compound  symmetry  theory  remark  result  lab value
GaP3N6  Fdd2  r2SCAN  -  a-axis lattice thermal conductivity at room temperature (r2SCAN, phonon BTE) 21.11 W/mK; b-axis lattice thermal conductivity at room temperature from the Boltzmann transport equation with r2SCAN 15.54 W/mK; phonon thermal conductivity along the c axis at room temperature from r2SCAN Boltzmann transport calculations 28.13 W/mK; cutoff MFP giving half of the total lattice thermal conductivity at room temperature by the BTE with the r2SCAN meta-GGA 131.9 nm; directionally averaged lattice thermal conductivity κ_l at room temperature for a monoisotopic composition (Peierls–Boltzmann equation, r2SCAN) 21.88 W/mK; r2SCAN BTE 4ph share of heat-carrying phonon scattering at room temperature 3.9 %  -
Ba3AlSb3 (barium aluminum antimonide)  Cmce  r²SCAN+rVV10  -  a-axis lattice thermal conductivity at room temperature (r2SCAN, phonon BTE) 1.05 W/mK; b-axis lattice thermal conductivity at room temperature from the Boltzmann transport equation with r2SCAN 1.25 W/mK; phonon thermal conductivity along the c axis at room temperature from r2SCAN Boltzmann transport calculations 1.24 W/mK; cutoff MFP giving half of the total lattice thermal conductivity at room temperature by the BTE with the r2SCAN meta-GGA 24.2 nm; directionally averaged lattice thermal conductivity κ_l at room temperature for a monoisotopic composition (Peierls–Boltzmann equation, r2SCAN) 1.18 W/mK; r2SCAN BTE 4ph share of heat-carrying phonon scattering at room temperature 6.8 %  -
Pt2HfO6 (platinum hafnium oxide)  Pmn21  r2SCAN  -  a-axis lattice thermal conductivity at room temperature (r2SCAN, phonon BTE) 45.44 W/mK; b-axis lattice thermal conductivity at room temperature from the Boltzmann transport equation with r2SCAN 17.16 W/mK; phonon thermal conductivity along the c axis at room temperature from r2SCAN Boltzmann transport calculations 21.38 W/mK; cutoff MFP giving half of the total lattice thermal conductivity at room temperature by the BTE with the r2SCAN meta-GGA 93.7 nm; directionally averaged lattice thermal conductivity κ_l at room temperature for a monoisotopic composition (Peierls–Boltzmann equation, r2SCAN) 28.22 W/mK; r2SCAN BTE 4ph share of heat-carrying phonon scattering at room temperature 3.0 %  -
Sn2In6Cd2AsP9  P1  r²SCAN+rVV10  -  a-axis lattice thermal conductivity at room temperature (r2SCAN, phonon BTE) 20.49 W/mK; b-axis lattice thermal conductivity at room temperature from the Boltzmann transport equation with r2SCAN 19.85 W/mK; phonon thermal conductivity along the c axis at room temperature from r2SCAN Boltzmann transport calculations 19.25 W/mK; cutoff MFP giving half of the total lattice thermal conductivity at room temperature by the BTE with the r2SCAN meta-GGA 426.5 nm; directionally averaged lattice thermal conductivity κ_l at room temperature for a monoisotopic composition (Peierls–Boltzmann equation, r2SCAN) 20.43 W/mK; r2SCAN BTE 4ph share of heat-carrying phonon scattering at room temperature 18.7 %  -
BeCs2GeTe4  Cc  r²SCAN+rVV10  -  a-axis lattice thermal conductivity at room temperature (r2SCAN, phonon BTE) 0.61 W/mK; b-axis lattice thermal conductivity at room temperature from the Boltzmann transport equation with r2SCAN 0.63 W/mK; phonon thermal conductivity along the c axis at room temperature from r2SCAN Boltzmann transport calculations 0.25 W/mK; cutoff MFP giving half of the total lattice thermal conductivity at room temperature by the BTE with the r2SCAN meta-GGA 19.8 nm; directionally averaged lattice thermal conductivity κ_l at room temperature for a monoisotopic composition (Peierls–Boltzmann equation, r2SCAN) 0.50 W/mK; r2SCAN BTE 4ph share of heat-carrying phonon scattering at room temperature 10.2 %  -
ordered Ga0.5Al0.5F3  R32  r2SCAN  -  a-axis lattice thermal conductivity at room temperature (r2SCAN, phonon BTE) 8.04 W/mK; b-axis lattice thermal conductivity at room temperature from the Boltzmann transport equation with r2SCAN 8.04 W/mK; phonon thermal conductivity along the c axis at room temperature from r2SCAN Boltzmann transport calculations 10.83 W/mK; cutoff MFP giving half of the total lattice thermal conductivity at room temperature by the BTE with the r2SCAN meta-GGA 33.1 nm; directionally averaged lattice thermal conductivity κ_l at room temperature for a monoisotopic composition (Peierls–Boltzmann equation, r2SCAN) 8.98 W/mK; r2SCAN BTE 4ph share of heat-carrying phonon scattering at room temperature 6.0 %  -
Cs3AsTe3  P21/c  r²SCAN+rVV10  -  a-axis lattice thermal conductivity at room temperature (r2SCAN, phonon BTE) 0.24 W/mK; b-axis lattice thermal conductivity at room temperature from the Boltzmann transport equation with r2SCAN 0.22 W/mK; phonon thermal conductivity along the c axis at room temperature from r2SCAN Boltzmann transport calculations 0.26 W/mK; cutoff MFP giving half of the total lattice thermal conductivity at room temperature by the BTE with the r2SCAN meta-GGA 5.2 nm; directionally averaged lattice thermal conductivity κ_l at room temperature for a monoisotopic composition (Peierls–Boltzmann equation, r2SCAN) 0.24 W/mK; r2SCAN BTE 4ph share of heat-carrying phonon scattering at room temperature 12.3 %  -
Bi2SnZnCs4Te2  C2  r2SCAN  -  a-axis lattice thermal conductivity at room temperature (r2SCAN, phonon BTE) 0.29 W/mK; b-axis lattice thermal conductivity at room temperature from the Boltzmann transport equation with r2SCAN 0.29 W/mK; phonon thermal conductivity along the c axis at room temperature from r2SCAN Boltzmann transport calculations 0.46 W/mK; cutoff MFP giving half of the total lattice thermal conductivity at room temperature by the BTE with the r2SCAN meta-GGA 13.5 nm; directionally averaged lattice thermal conductivity κ_l at room temperature for a monoisotopic composition (Peierls–Boltzmann equation, r2SCAN) 0.33 W/mK; r2SCAN BTE 4ph share of heat-carrying phonon scattering at room temperature 10.5 %  -
ordered ZnSe0.75S0.25  P-43m  r2SCAN  -  a-axis lattice thermal conductivity at room temperature (r2SCAN, phonon BTE) 16.89 W/mK; b-axis lattice thermal conductivity at room temperature from the Boltzmann transport equation with r2SCAN 16.89 W/mK; phonon thermal conductivity along the c axis at room temperature from r2SCAN Boltzmann transport calculations 16.89 W/mK; cutoff MFP giving half of the total lattice thermal conductivity at room temperature by the BTE with the r2SCAN meta-GGA 252.8 nm; directionally averaged lattice thermal conductivity κ_l at room temperature for a monoisotopic composition (Peierls–Boltzmann equation, r2SCAN) 17.59 W/mK; r2SCAN BTE 4ph share of heat-carrying phonon scattering at room temperature 15.0 %  -
CsInTeO3BrCl  P21/c  r2SCAN  -  a-axis lattice thermal conductivity at room temperature (r2SCAN, phonon BTE) 0.25 W/mK; b-axis lattice thermal conductivity at room temperature from the Boltzmann transport equation with r2SCAN 0.37 W/mK; phonon thermal conductivity along the c axis at room temperature from r2SCAN Boltzmann transport calculations 0.41 W/mK; cutoff MFP giving half of the total lattice thermal conductivity at room temperature by the BTE with the r2SCAN meta-GGA 3.5 nm; directionally averaged lattice thermal conductivity κ_l at room temperature for a monoisotopic composition (Peierls–Boltzmann equation, r2SCAN) 0.33 W/mK; r2SCAN BTE 4ph share of heat-carrying phonon scattering at room temperature 23.7 %  -
Lu2O4  C2/m  r2SCAN  -  a-axis lattice thermal conductivity at room temperature (r2SCAN, phonon BTE) 22.47 W/mK; b-axis lattice thermal conductivity at room temperature from the Boltzmann transport equation with r2SCAN 21.74 W/mK; phonon thermal conductivity along the c axis at room temperature from r2SCAN Boltzmann transport calculations 18.13 W/mK; cutoff MFP giving half of the total lattice thermal conductivity at room temperature by the BTE with the r2SCAN meta-GGA 68.9 nm; directionally averaged lattice thermal conductivity κ_l at room temperature for a monoisotopic composition (Peierls–Boltzmann equation, r2SCAN) 20.82 W/mK; r2SCAN BTE 4ph share of heat-carrying phonon scattering at room temperature 3.0 %  -
MgHg2S3  Imm2  r²SCAN+rVV10  -  a-axis lattice thermal conductivity at room temperature (r2SCAN, phonon BTE) 1.61 W/mK; b-axis lattice thermal conductivity at room temperature from the Boltzmann transport equation with r2SCAN 0.48 W/mK; phonon thermal conductivity along the c axis at room temperature from r2SCAN Boltzmann transport calculations 0.66 W/mK; cutoff MFP giving half of the total lattice thermal conductivity at room temperature by the BTE with the r2SCAN meta-GGA 7.0 nm; directionally averaged lattice thermal conductivity κ_l at room temperature for a monoisotopic composition (Peierls–Boltzmann equation, r2SCAN) 0.92 W/mK; r2SCAN BTE 4ph share of heat-carrying phonon scattering at room temperature 33.6 %  -
GeSi8As7  P2/m  r2SCAN  -  a-axis lattice thermal conductivity at room temperature (r2SCAN, phonon BTE) 14.80 W/mK; b-axis lattice thermal conductivity at room temperature from the Boltzmann transport equation with r2SCAN 52.17 W/mK; phonon thermal conductivity along the c axis at room temperature from r2SCAN Boltzmann transport calculations 19.49 W/mK; cutoff MFP giving half of the total lattice thermal conductivity at room temperature by the BTE with the r2SCAN meta-GGA 306.5 nm; directionally averaged lattice thermal conductivity κ_l at room temperature for a monoisotopic composition (Peierls–Boltzmann equation, r2SCAN) 25.56 W/mK; r2SCAN BTE 4ph share of heat-carrying phonon scattering at room temperature 6.0 %  -
CuAu2TaTe4  P-42c  r2SCAN  -  a-axis lattice thermal conductivity at room temperature (r2SCAN, phonon BTE) 1.97 W/mK; b-axis lattice thermal conductivity at room temperature from the Boltzmann transport equation with r2SCAN 1.97 W/mK; phonon thermal conductivity along the c axis at room temperature from r2SCAN Boltzmann transport calculations 1.86 W/mK; cutoff MFP giving half of the total lattice thermal conductivity at room temperature by the BTE with the r2SCAN meta-GGA 129.6 nm; directionally averaged lattice thermal conductivity κ_l at room temperature for a monoisotopic composition (Peierls–Boltzmann equation, r2SCAN) 1.94 W/mK; r2SCAN BTE 4ph share of heat-carrying phonon scattering at room temperature 12.7 %  -
GeSiS3  P21/c  r²SCAN+rVV10  -  a-axis lattice thermal conductivity at room temperature (r2SCAN, phonon BTE) 1.21 W/mK; b-axis lattice thermal conductivity at room temperature from the Boltzmann transport equation with r2SCAN 1.10 W/mK; phonon thermal conductivity along the c axis at room temperature from r2SCAN Boltzmann transport calculations 3.44 W/mK; cutoff MFP giving half of the total lattice thermal conductivity at room temperature by the BTE with the r2SCAN meta-GGA 34.8 nm; directionally averaged lattice thermal conductivity κ_l at room temperature for a monoisotopic composition (Peierls–Boltzmann equation, r2SCAN) 1.87 W/mK; r2SCAN BTE 4ph share of heat-carrying phonon scattering at room temperature 11.3 %  -
IrRu3Sn6LaTe6  R3  r2SCAN  -  a-axis lattice thermal conductivity at room temperature (r2SCAN, phonon BTE) 1.68 W/mK; b-axis lattice thermal conductivity at room temperature from the Boltzmann transport equation with r2SCAN 1.68 W/mK; phonon thermal conductivity along the c axis at room temperature from r2SCAN Boltzmann transport calculations 1.86 W/mK; cutoff MFP giving half of the total lattice thermal conductivity at room temperature by the BTE with the r2SCAN meta-GGA 48.0 nm; directionally averaged lattice thermal conductivity κ_l at room temperature for a monoisotopic composition (Peierls–Boltzmann equation, r2SCAN) 1.77 W/mK; r2SCAN BTE 4ph share of heat-carrying phonon scattering at room temperature 7.0 %  -
Cd5OS4  I-4m2  r2SCAN  -  a-axis lattice thermal conductivity at room temperature (r2SCAN, phonon BTE) 6.86 W/mK; b-axis lattice thermal conductivity at room temperature from the Boltzmann transport equation with r2SCAN 6.86 W/mK; phonon thermal conductivity along the c axis at room temperature from r2SCAN Boltzmann transport calculations 4.38 W/mK; cutoff MFP giving half of the total lattice thermal conductivity at room temperature by the BTE with the r2SCAN meta-GGA 70.2 nm; directionally averaged lattice thermal conductivity κ_l at room temperature for a monoisotopic composition (Peierls–Boltzmann equation, r2SCAN) 6.19 W/mK; r2SCAN BTE 4ph share of heat-carrying phonon scattering at room temperature 28.9 %  -
UBiBaKO7  Ama2  r2SCAN  -  a-axis lattice thermal conductivity at room temperature (r2SCAN, phonon BTE) 2.61 W/mK; b-axis lattice thermal conductivity at room temperature from the Boltzmann transport equation with r2SCAN 3.04 W/mK; phonon thermal conductivity along the c axis at room temperature from r2SCAN Boltzmann transport calculations 1.91 W/mK; cutoff MFP giving half of the total lattice thermal conductivity at room temperature by the BTE with the r2SCAN meta-GGA 41.6 nm; directionally averaged lattice thermal conductivity κ_l at room temperature for a monoisotopic composition (Peierls–Boltzmann equation, r2SCAN) 2.52 W/mK; r2SCAN BTE 4ph share of heat-carrying phonon scattering at room temperature 7.3 %  -
SnBe2SiP4  I-4  r2SCAN  -  a-axis lattice thermal conductivity at room temperature (r2SCAN, phonon BTE) 46.13 W/mK; b-axis lattice thermal conductivity at room temperature from the Boltzmann transport equation with r2SCAN 46.13 W/mK; phonon thermal conductivity along the c axis at room temperature from r2SCAN Boltzmann transport calculations 36.77 W/mK; cutoff MFP giving half of the total lattice thermal conductivity at room temperature by the BTE with the r2SCAN meta-GGA 513.4 nm; directionally averaged lattice thermal conductivity κ_l at room temperature for a monoisotopic composition (Peierls–Boltzmann equation, r2SCAN) 47.37 W/mK; r2SCAN BTE 4ph share of heat-carrying phonon scattering at room temperature 4.9 %  -
PtHfO4 (platinum hafnium oxide)  P2/m  r2SCAN  -  a-axis lattice thermal conductivity at room temperature (r2SCAN, phonon BTE) 14.66 W/mK; b-axis lattice thermal conductivity at room temperature from the Boltzmann transport equation with r2SCAN 34.95 W/mK; phonon thermal conductivity along the c axis at room temperature from r2SCAN Boltzmann transport calculations 17.46 W/mK; cutoff MFP giving half of the total lattice thermal conductivity at room temperature by the BTE with the r2SCAN meta-GGA 86.7 nm; directionally averaged lattice thermal conductivity κ_l at room temperature for a monoisotopic composition (Peierls–Boltzmann equation, r2SCAN) 22.49 W/mK; r2SCAN BTE 4ph share of heat-carrying phonon scattering at room temperature 3.1 %  -
NiPtS2 (nickel platinum sulfide)  P42/m  r2SCAN  -  a-axis lattice thermal conductivity at room temperature (r2SCAN, phonon BTE) 21.55 W/mK; b-axis lattice thermal conductivity at room temperature from the Boltzmann transport equation with r2SCAN 21.55 W/mK; phonon thermal conductivity along the c axis at room temperature from r2SCAN Boltzmann transport calculations 27.18 W/mK; cutoff MFP giving half of the total lattice thermal conductivity at room temperature by the BTE with the r2SCAN meta-GGA 195.0 nm; directionally averaged lattice thermal conductivity κ_l at room temperature for a monoisotopic composition (Peierls–Boltzmann equation, r2SCAN) 24.10 W/mK; r2SCAN BTE 4ph share of heat-carrying phonon scattering at room temperature 9.0 %  -
LiSm2IrO6 (lithium samarium iridium oxide)  P21/c  r2SCAN  without scattering by spins  a-axis lattice thermal conductivity at room temperature (r2SCAN, phonon BTE) 3.41 W/mK; b-axis lattice thermal conductivity at room temperature from the Boltzmann transport equation with r2SCAN 3.85 W/mK; phonon thermal conductivity along the c axis at room temperature from r2SCAN Boltzmann transport calculations 3.85 W/mK; directionally averaged lattice thermal conductivity κ_l at room temperature for a monoisotopic composition (Peierls–Boltzmann equation, r2SCAN) 3.90 W/mK; max. principal κ_L (300 K, BTE, r2SCAN) 4.39 W/mK  -
BeCu2GeS4  I-42m  r2SCAN  -  a-axis lattice thermal conductivity at room temperature (r2SCAN, phonon BTE) 9.48 W/mK; b-axis lattice thermal conductivity at room temperature from the Boltzmann transport equation with r2SCAN 9.48 W/mK; phonon thermal conductivity along the c axis at room temperature from r2SCAN Boltzmann transport calculations 8.62 W/mK; cutoff MFP giving half of the total lattice thermal conductivity at room temperature by the BTE with the r2SCAN meta-GGA 127.2 nm; directionally averaged lattice thermal conductivity κ_l at room temperature for a monoisotopic composition (Peierls–Boltzmann equation, r2SCAN) 9.33 W/mK; r2SCAN BTE 4ph share of heat-carrying phonon scattering at room temperature 11.5 %  -
Al2LiPS2  Cmc21  r2SCAN  -  a-axis lattice thermal conductivity at room temperature (r2SCAN, phonon BTE) 42.39 W/mK; b-axis lattice thermal conductivity at room temperature from the Boltzmann transport equation with r2SCAN 11.17 W/mK; phonon thermal conductivity along the c axis at room temperature from r2SCAN Boltzmann transport calculations 28.13 W/mK; cutoff MFP giving half of the total lattice thermal conductivity at room temperature by the BTE with the r2SCAN meta-GGA 146.8 nm; directionally averaged lattice thermal conductivity κ_l at room temperature for a monoisotopic composition (Peierls–Boltzmann equation, r2SCAN) 27.67 W/mK; r2SCAN BTE 4ph share of heat-carrying phonon scattering at room temperature 11.7 %  -
AlGeO3  P-31m  r2SCAN  -  a-axis lattice thermal conductivity at room temperature (r2SCAN, phonon BTE) 50.64 W/mK; b-axis lattice thermal conductivity at room temperature from the Boltzmann transport equation with r2SCAN 50.64 W/mK; phonon thermal conductivity along the c axis at room temperature from r2SCAN Boltzmann transport calculations 33.17 W/mK; cutoff MFP giving half of the total lattice thermal conductivity at room temperature by the BTE with the r2SCAN meta-GGA 208.8 nm; directionally averaged lattice thermal conductivity κ_l at room temperature for a monoisotopic composition (Peierls–Boltzmann equation, r2SCAN) 46.49 W/mK; r2SCAN BTE 4ph share of heat-carrying phonon scattering at room temperature 1.6 %  -
GeRe2O6  Pbcn  r2SCAN  without scattering by spins  a-axis lattice thermal conductivity at room temperature (r2SCAN, phonon BTE) 18.55 W/mK; b-axis lattice thermal conductivity at room temperature from the Boltzmann transport equation with r2SCAN 24.07 W/mK; phonon thermal conductivity along the c axis at room temperature from r2SCAN Boltzmann transport calculations 31.70 W/mK; directionally averaged lattice thermal conductivity κ_l at room temperature for a monoisotopic composition (Peierls–Boltzmann equation, r2SCAN) 25.29 W/mK; max. principal κ_L (300 K, BTE, r2SCAN) 31.70 W/mK  -
Ruddlesden-Popper Ba2ZrO4  I4/mmm  r2SCAN  -  a-axis lattice thermal conductivity at room temperature (r2SCAN, phonon BTE) 3.95 W/mK; b-axis lattice thermal conductivity at room temperature from the Boltzmann transport equation with r2SCAN 3.95 W/mK; phonon thermal conductivity along the c axis at room temperature from r2SCAN Boltzmann transport calculations 2.95 W/mK; cutoff MFP giving half of the total lattice thermal conductivity at room temperature by the BTE with the r2SCAN meta-GGA 11.0 nm; directionally averaged lattice thermal conductivity κ_l at room temperature for a monoisotopic composition (Peierls–Boltzmann equation, r2SCAN) 3.63 W/mK; r2SCAN BTE 4ph share of heat-carrying phonon scattering at room temperature 18.2 %  -
CdBa2AsP  Cmc21  r²SCAN+rVV10  -  a-axis lattice thermal conductivity at room temperature (r2SCAN, phonon BTE) 2.42 W/mK; b-axis lattice thermal conductivity at room temperature from the Boltzmann transport equation with r2SCAN 1.16 W/mK; phonon thermal conductivity along the c axis at room temperature from r2SCAN Boltzmann transport calculations 1.67 W/mK; cutoff MFP giving half of the total lattice thermal conductivity at room temperature by the BTE with the r2SCAN meta-GGA 36.7 nm; directionally averaged lattice thermal conductivity κ_l at room temperature for a monoisotopic composition (Peierls–Boltzmann equation, r2SCAN) 1.76 W/mK; r2SCAN BTE 4ph share of heat-carrying phonon scattering at room temperature 5.8 %  -
CsDyS2  R-3m  r²SCAN+rVV10  -  a-axis lattice thermal conductivity at room temperature (r2SCAN, phonon BTE) 4.59 W/mK; b-axis lattice thermal conductivity at room temperature from the Boltzmann transport equation with r2SCAN 4.59 W/mK; phonon thermal conductivity along the c axis at room temperature from r2SCAN Boltzmann transport calculations 2.95 W/mK; cutoff MFP giving half of the total lattice thermal conductivity at room temperature by the BTE with the r2SCAN meta-GGA 27.7 nm; directionally averaged lattice thermal conductivity κ_l at room temperature for a monoisotopic composition (Peierls–Boltzmann equation, r2SCAN) 4.06 W/mK; r2SCAN BTE 4ph share of heat-carrying phonon scattering at room temperature 13.0 %  -
goethite (FeO2H)  Pnma  r²SCAN+rVV10  without scattering by spins  a-axis lattice thermal conductivity at room temperature (r2SCAN, phonon BTE) 9.55 W/mK; b-axis lattice thermal conductivity at room temperature from the Boltzmann transport equation with r2SCAN 18.56 W/mK; phonon thermal conductivity along the c axis at room temperature from r2SCAN Boltzmann transport calculations 10.59 W/mK; directionally averaged lattice thermal conductivity κ_l at room temperature for a monoisotopic composition (Peierls–Boltzmann equation, r2SCAN) 12.94 W/mK; max. principal κ_L (300 K, BTE, r2SCAN) 18.56 W/mK  thermal conductivity 2.91 W/(m K) (goethite, polycrystal, 298 K)
Mg4Nb2O9  P-3c1  r2SCAN  -  a-axis lattice thermal conductivity at room temperature (r2SCAN, phonon BTE) 7.41 W/mK; b-axis lattice thermal conductivity at room temperature from the Boltzmann transport equation with r2SCAN 7.41 W/mK; phonon thermal conductivity along the c axis at room temperature from r2SCAN Boltzmann transport calculations 7.77 W/mK; cutoff MFP giving half of the total lattice thermal conductivity at room temperature by the BTE with the r2SCAN meta-GGA 48.5 nm; directionally averaged lattice thermal conductivity κ_l at room temperature for a monoisotopic composition (Peierls–Boltzmann equation, r2SCAN) 7.60 W/mK; r2SCAN BTE 4ph share of heat-carrying phonon scattering at room temperature 5.7 %  -
PdSi64  P-43m  r2SCAN  -  a-axis lattice thermal conductivity at room temperature (r2SCAN, phonon BTE) 7.82 W/mK; b-axis lattice thermal conductivity at room temperature from the Boltzmann transport equation with r2SCAN 7.82 W/mK; phonon thermal conductivity along the c axis at room temperature from r2SCAN Boltzmann transport calculations 7.82 W/mK; cutoff MFP giving half of the total lattice thermal conductivity at room temperature by the BTE with the r2SCAN meta-GGA 11.8 nm; directionally averaged lattice thermal conductivity κ_l at room temperature for a monoisotopic composition (Peierls–Boltzmann equation, r2SCAN) 7.98 W/mK; r2SCAN BTE 4ph share of heat-carrying phonon scattering at room temperature 7.0 %  -